Computed values

- 4H-carborundum, gold in an interstitial position, global-minimum configuration found for each charge state: r²SCAN (remark: not checked against measurements) minimum principal component of the elastic dipole tensor, charge state +2, Fermi level at the valence band maximum (positive for expansion) 20.6 eV, second-largest principal value of the elastic dipole tensor P_ij at q = +2 with the Fermi level at the valence band edge (positive sign for expansion) 26.5 eV, elastic dipole tensor, max. principal value (q = +2, E_F at VBM, > 0 for expansion) 28.5 eV
- monoclinic hafnium dioxide, oxygen-site vacancy, global-minimum configuration found for each charge state: r²SCAN (remark: the supercell may bias an open shell's anisotropy; not checked against measurements) minimum principal component of the elastic dipole tensor, charge state +1, Fermi level at the valence band maximum (positive for expansion) -4.1 eV, second-largest principal value of the elastic dipole tensor P_ij at q = +1 with the Fermi level at the valence band edge (positive sign for expansion) -1.6 eV, elastic dipole tensor, max. principal value (q = +1, E_F at VBM, > 0 for expansion) 0.1 eV